Formula; Space group; Case; Theory; Remark; Result
SrLi2Y3S6; C2/m, No. 12; -; r²SCAN; -; average nearest-neighbor distance at the 6-coordinate Sr site 2.892 Å
Hf2Ru3N5; I4/mmm, No. 139; on the lattice of Hf2Ti3N5; SCAN; -; computed band-gap energy 0.00 eV
HfCrAl6; P4/mmm, No. 123; spins 120° spiral; SOGGA; doubtful: it includes the strain energy of another functional's geometry; E − E(FM start) 66.33 meV per Cr atom
CoNi4Al5; P3m1, No. 156; -3.6% biaxial strain in the (0001) plane; LDA; -; magnetization M 0.10 Bohr magnetons per atom